{"formula": "Hf5ScN5", "sg": "P-1, No. 2", "case": "O atom occupying a N lattice site (site 2 of 3), 1 out of 15", "xc": "r²SCAN+SOC", "DOS within ~0.4 eV of E_F [states/eV per atom]": 0.318}
{"formula": "Fe3Co2Mn", "sg": "P-3m1, No. 164", "xc": "LDA", "DOS within ~0.4 eV of E_F [states/eV per atom]": 1.393, "spin polarisation in the vicinity of the Fermi level [%]": -2.30, "highest spin magnetic moment among all atomic sites [Bohr magnetons]": 2.362, "magnetocrystalline anisotropy energy E_MCA (positive favors an easy axis) [meV atom⁻¹]": -0.019, "magnetocrystalline anisotropy energy density (positive for an easy axis) [MJ/m³]": -0.283, "m_L (most magnetic element) [Bohr magnetons]": 0.063}
{"formula": "Cu6AsPS4Se4", "sg": "Amm2, No. 38", "xc": "SOGGA", "DOS within ~0.4 eV of E_F [states/eV per atom]": 0.216, "enthalpy of mixing ΔH_mix from the Fmm2 end members Cu3AsS2Se2 and Cu3PS2Se2 [meV atom⁻¹]": 4.441}
{"formula": "SnZn2Ru4Ge", "sg": "P4/mmm, No. 123", "case": "neutral Zn antisite on the Ge site, cell size N_atoms = 32", "xc": "BEEF-vdW", "DOS within ~0.4 eV of E_F [states/eV per atom]": 0.993}
{"formula": "ordered PtS0.25Se1.75", "sg": "P3m1, No. 156", "case": "Br atom occupying a Se lattice site (site 1 of 7), 1 out of 21", "xc": "r²SCAN+D3(BJ)", "DOS within ~0.4 eV of E_F [states/eV per atom]": 0.266}
{"formula": "ordered Ir3In0.5Al0.5", "sg": "P4/mmm, No. 123", "case": "Pd atom occupying an Ir lattice site (next to 4 In and 8 Ir), 1 out of 24", "xc": "r2SCAN", "DOS within ~0.4 eV of E_F [states/eV per atom]": 0.904}
{"formula": "NiCu3O6", "sg": "Cmmm", "case": "Cl substituting for O (4-fold site), 1 in 18", "xc": "HSE06", "DOS within ~0.4 eV of E_F [states/eV per atom]": 0.067, "spin polarisation in the vicinity of the Fermi level [%]": -99.05, "net μ_spin per cell [Bohr magnetons]": 10, "highest spin magnetic moment among all atomic sites [Bohr magnetons]": 1.055}
{"formula": "MoW2TaSe8", "sg": "P-6m2, No. 187", "case": "neutral Mo antisite on the Se site (site 2 of 4), cell size N_atoms = 36", "xc": "r²SCAN+rVV10", "DOS within ~0.4 eV of E_F [states/eV per atom]": 0.380}
{"formula": "MoPt2-type Pt2W", "case": "Sn atom occupying a W lattice site, 1 out of 9", "xc": "BEEF-vdW", "DOS within ~0.4 eV of E_F [states/eV per atom]": 0.541}
{"formula": "AlWTi2", "sg": "Fm-3m, No. 225", "case": "Nb atom occupying a Ti lattice site, 1 out of 16", "xc": "r2SCAN", "DOS within ~0.4 eV of E_F [states/eV per atom]": 0.605}
{"formula": "ZnAu2Sc2Mg3", "sg": "P-4m2, No. 115", "xc": "HSE06", "DOS within ~0.4 eV of E_F [states/eV per atom]": 0.405}
{"formula": "NiTi2", "sg": "I4/mcm, No. 140", "case": "neutral missing Ni atom, cell size N_atoms = 24", "xc": "HSE06", "DOS within ~0.4 eV of E_F [states/eV per atom]": 0.944}
{"formula": "Al3Cu2Sr", "sg": "Cmcm, No. 63", "xc": "r2SCAN", "DOS within ~0.4 eV of E_F [states/eV per atom]": 0.217}
{"formula": "Pd3Co3Fe2", "sg": "P-4m2, No. 115", "case": "Rh atom occupying a Co lattice site (next to 2 Co, 4 Fe and 6 Pd), 1 out of 12", "xc": "r2SCAN", "DOS within ~0.4 eV of E_F [states/eV per atom]": 0.620, "spin polarisation in the vicinity of the Fermi level [%]": -57.87, "net μ_spin per cell [Bohr magnetons]": 50.55, "highest spin magnetic moment among all atomic sites [Bohr magnetons]": 3.380}
{"formula": "Al3Pd2La", "sg": "P6/mmm, No. 191", "case": "In atom occupying a Pd lattice site, 1 out of 12", "xc": "OFR2", "DOS within ~0.4 eV of E_F [states/eV per atom]": 0.438}
{"formula": "C11b Cr2Al", "sg": "I4/mmm", "case": "Ni substituting for Al, 20% Ni", "xc": "vdW-DF-cx", "DOS within ~0.4 eV of E_F [states/eV per atom]": 0.900}
{"formula": "Al2Cu5V", "sg": "Pmmm, No. 47", "case": "neutral missing Al atom (site 2 of 2), cell size N_atoms = 32", "xc": "HSE03", "DOS within ~0.4 eV of E_F [states/eV per atom]": 0.243, "net μ_spin per cell [Bohr magnetons]": 0.001, "highest spin magnetic moment among all atomic sites [Bohr magnetons]": 2.372}
{"formula": "Cr3Nb2Ta2", "sg": "P3m1, No. 156", "xc": "LDA", "DOS within ~0.4 eV of E_F [states/eV per atom]": 0.963}
{"formula": "Ni8Sb", "sg": "I4/mmm, No. 139", "xc": "PBEsol", "DOS within ~0.4 eV of E_F [states/eV per atom]": 1.512, "spin polarisation in the vicinity of the Fermi level [%]": -21.61, "highest spin magnetic moment among all atomic sites [Bohr magnetons]": 0.263}
{"formula": "Ni9PdHf2", "sg": "P4/mmm, No. 123", "case": "neutral missing Ni atom (site 3 of 4), cell size N_atoms = 48", "xc": "r²SCAN+rVV10", "DOS within ~0.4 eV of E_F [states/eV per atom]": 0.777, "spin polarisation in the vicinity of the Fermi level [%]": -47.18, "net μ_spin per cell [Bohr magnetons]": 8.917, "highest spin magnetic moment among all atomic sites [Bohr magnetons]": 0.785}
{"formula": "Zr3Hf3CN5", "sg": "Pmm2, No. 25", "case": "neutral missing Hf atom (site 2 of 3), cell size N_atoms = 24", "xc": "BEEF-vdW", "DOS within ~0.4 eV of E_F [states/eV per atom]": 0.257}
{"formula": "MoW4O12", "sg": "I4/mmm, No. 139", "case": "Ta atom occupying a W lattice site, 1 out of 8", "xc": "PBEsol", "DOS within ~0.4 eV of E_F [states/eV per atom]": 0.364, "spin polarisation in the vicinity of the Fermi level [%]": -11.88, "highest spin magnetic moment among all atomic sites [Bohr magnetons]": 0.977}
{"formula": "InPd3La2Si4", "sg": "P-4m2, No. 115", "case": "neutral missing Si atom (site 3 of 3), cell size N_atoms = 30", "xc": "PBEsol", "DOS within ~0.4 eV of E_F [states/eV per atom]": 0.401}
{"formula": "PdTe2", "sg": "P-3m1", "case": "Cu substituting for Pd, 1 in 9", "xc": "optB88-vdW", "DOS within ~0.4 eV of E_F [states/eV per atom]": 0.499}
{"formula": "NiCa4", "sg": "R-3m, No. 166", "case": "Zn atom occupying a Ni lattice site, 1 out of 7", "xc": "LDA", "DOS within ~0.4 eV of E_F [states/eV per atom]": 0.783}
{"formula": "Ni3CuSr2Sb4", "sg": "C222, No. 21", "case": "Pt atom occupying a Ni lattice site (5-fold site), 1 out of 9", "xc": "PBEsol", "DOS within ~0.4 eV of E_F [states/eV per atom]": 0.481}
{"formula": "θ-tantalum nitride", "sg": "P-6m2, No. 187", "case": "Nb atom occupying a Ta lattice site, 25% Nb-doped", "xc": "TPSS", "DOS within ~0.4 eV of E_F [states/eV per atom]": 0.071}
{"formula": "Cu4RhSc", "sg": "F-43m, No. 216", "case": "Hf atom occupying a Sc lattice site, 1 out of 4", "xc": "r2SCAN", "DOS within ~0.4 eV of E_F [states/eV per atom]": 0.606}
{"formula": "diniobium carbide", "sg": "P-3m1, No. 164", "case": "Zr atom occupying a Nb lattice site, 1 out of 18", "xc": "HSE06", "DOS within ~0.4 eV of E_F [states/eV per atom]": 0.316}
{"formula": "MgIrO4", "sg": "P21/c", "case": "neutral Mg-on-Ir antisite, 24-atom cell", "xc": "r2SCAN", "DOS within ~0.4 eV of E_F [states/eV per atom]": 0.621}
{"formula": "AgY4La", "sg": "P4/mmm, No. 123", "case": "Cu atom occupying an Ag lattice site, 1 out of 4", "xc": "PBEsol", "DOS within ~0.4 eV of E_F [states/eV per atom]": 1.400}
{"formula": "ordered ScAs0.5Sb0.5", "sg": "P4/mmm, No. 123", "xc": "HISS", "DOS within ~0.4 eV of E_F [states/eV per atom]": 0.085}